| Formula | System | Functional | Result |
|---|---|---|---|
| gaseous Ga(hfac)⁺ | doublet, cation of: (hexafluoroacetylacetonato)gallium | ωB97X-D3(BJ) | Ga–O distance (center to ligand) 1.862 angstrom; O–Ga–O angle 97 deg |
| the second transition state in the aqueous cleavage of the Ga-O bond of Ga(OH)2(H2O)-OGa(OH)2(H2O) (a cluster model of Ga2O3) by HF2⁻ with NH4⁺ | 3 further explicit waters, etchant at 1 mol/L, its parts already together, a path on which the metal first binds the new group; at this point: Ga-F forms | B3LYP-D4/C-PCM | gallium–oxygen separation along the bond to the leaving group 1.873 angstrom; imaginary frequency magnitude 100 cm⁻¹; length of the forming Ga–F bond 2.775 angstrom; bond angle between the attacking and departing groups 80 deg |
| first transition state in the aqueous cleavage of the Ga-O bond of Ga(OH)2(H2O)-OSi(OH)3 (a cluster model of a silicate of Ga) by HF with H3O⁺ | 3 further explicit waters, etchant at 1 mol/L, its parts already together, a path on which the metal first binds the new group; at this point: Ga-F forms and H transfer | B3LYP-D4/C-PCM | gallium–oxygen separation along the bond to the leaving group 1.816 angstrom; imaginary frequency magnitude 52 cm⁻¹; length of the forming Ga–F bond 2.942 angstrom; bond angle between the attacking and departing groups 78 deg |
| the intermediate in the aqueous cleavage of the Ga-O bond of Ga(OH)2(H2O)-OZn(OH)(H2O)2 (a cluster model of an oxide of In, Ga, Zn or Sn, such as IGZO or ITO) by HF2⁻ | 3 further explicit waters, etchant at 1 mol/L, a path on which the metal first binds the new group; at this point: with the bond whole and a new group other than water on the metal | B3LYP-D4/C-PCM | gallium–oxygen separation along the bond to the leaving group 1.875 angstrom; new Ga–F bond length 1.829 angstrom; entering group–reaction centre–leaving group bond angle 107 deg |
| gaseous Ga(O2CH)3 | name: tris(formato)gallium | ωB97X-D3(BJ) | Ga–O distance (center to ligand) 2.017 angstrom; minimum bond angle θ(O–Ga–O) 65 deg; ∠(O–Ga–O)_max 158 deg |
| first transition state in the aqueous cleavage of the Ga-O bond of Ga(OH)2(H2O)-OSn(OH)3 (a cluster model of an oxide of In, Ga, Zn or Sn, such as IGZO or ITO) by oxalic acid | 3 further explicit waters, etchant at 1 mol/L, a path on which the metal first binds the new group; at this point: Ga-O forms | B3LYP-D4/C-PCM | gallium–oxygen separation along the bond to the leaving group 1.887 angstrom; imaginary frequency magnitude 46 cm⁻¹; length of the forming Ga–O bond 3.048 angstrom; bond angle between the attacking and departing groups 76 deg |
| gaseous Ga(OMe)2⁺ | singlet, cation of: dimethoxogallium | ωB97X-D3(BJ) | Ga–O distance (center to ligand) 1.691 angstrom; O–Ga–O angle 171 deg |
| transition state 1 in the aqueous-phase Ga–O scission of the Ga2O3 model cluster Ga(OH)2(H2O)-OGa(OH)2(H2O) by NH3 | 3 further explicit waters, etchant at 1 mol/L, a path on which the metal first binds the new group; at this point: Ga-N forms | B3LYP-D4/C-PCM | gallium–oxygen separation along the bond to the leaving group 1.903 angstrom; imaginary frequency magnitude 146 cm⁻¹; length of the forming Ga–N bond 2.872 angstrom; bond angle between the attacking and departing groups 70 deg |